Simulation summary

With r2SCAN+rVV10, we obtain for the reaction O-Ta(NMe2)3(OH)* + H2O → O-Ta(NMe2)2(OH)2* + HNMe2 (co-reactant's ligand exchange; following O-H* + Ta(NMe2)5 → O-Ta(NMe2)4* + HNMe2 and then O-Ta(NMe2)4* + H2O → O-Ta(NMe2)3(OH)* + HNMe2; the grafted Ta is bonded to one O of the surface) on α-cristobalite SiO2(101) slab with 4.9 single Si–OH groups per square nanometer of surface (calculated in a cell of 1.63 square nanometers) a highest occupied level of the slab relative to the vacuum level after the reaction and removal of any gaseous product of -5.55 eV, a vacuum-referenced LUMO level of the slab after the step and desorption of any gaseous product of -2.05 eV and a difference in surface-normal dipole per cell, reacted surface without any gaseous product minus the step's starting surface (positive towards the vacuum) of -0.31 e Å.